Calculated properties

compound, symmetry, system, experiment, functional, remark, result
Sn5CdTe5Se, "Cm, #8", -, -, BEEF-vdW, doubtful: it includes the strain energy of another functional's geometry, "E_mix (ref. Sn5CdSe6 and Sn5CdTe6, both C2/m) 1.424 meV atom⁻¹"
Au4Ag3Al, "P4/mmm, #123", -, -, DFT-r2SCAN, -, formation energy from the elements -0.15 eV per atom
Sc3Zn2Ga(110) surface, "P4/mmm, #123", 4.7 Å film, -, DFT-PBEsol, -, surface energy γ 1.46 J/m^2
NpRh3, R-3m, -, "NpRh3 (Pm-3m): band gap 0 eV (a metal, no gap)", HISS, -, calculated electronic band gap 0.00 eV
MgSc3In2(10-10) surface, "P-3m1, #164", 12.9 Å film, -, r²SCAN+D3(BJ), -, surface energy γ 1.50 J/m^2
Sn5Ge5Si2, Pm, "C substituting for Ge (next to 2 Ge and 2 Sn), 1 in 10", -, DFT-PBEsol, -, energy of substitution 3.19 eV
MgSc2In, "P4/mmm, #123", "point defect Hg_In, 1 in 8", -, DFT-HSE06, -, average DOS within approximately ±0.4 eV of the Fermi level 0.538 states/eV per atom
SnSi4C2Ge3(100) surface, "Imm2, #44", 7.0 Å film, -, DFT-PBEsol, -, calculated E_g (direct) 0.510 eV
Y4Ru3Rh, "P4/mmm, #123", "neutral point defect V_Rh, 32-atom cell, from the pure elements", -, DFT-r2SCAN, -, formation energy E_f 1.68 eV
Sc2PbZrO6, "R3, #146", "point defect Hf_Sc (site 2 of 2), 1 in 8", -, DFT-r2SCAN, "doubtful: the moment doesn't fit the electron count, so bands are partly filled on this k-mesh", total magnetic moment per cell 0.555 Bohr magnetons; highest spin moment of any atom 0.029 Bohr magnetons
RbLaSe2, R-3m, "Br substituting for Se, 6.25% Br", -, DFT-r2SCAN, -, a 4.457 angstrom; unit cell dimension c 23.86 angstrom; average nearest-neighbor distance at the 3-coordinate dopant site 3.214 angstrom; volumetric strain based on volume per atom -0.302 %
HfSnO4, -, "(001) film, about 10 Å thick (on the ordered crystal's own axes), with S for the outermost O", -, DFT-r2SCAN, -, CBM depth below vacuum 5.58 eV